Computed values

| compound | theory | remark | reaction energy at infinite separation of the adsorbed species [eV] |
|---|---|---|---|
| surface step Al(C₂H₅)₃F* + ZrF₃* → Al(C₂H₅)₂F* + Zr(C₂H₅)F₃* at the Al-terminated (110) facet of D0_23-type ZrAl₃ | rev-vdW-DF2 | this method puts whole depositions too far uphill | -0.95 |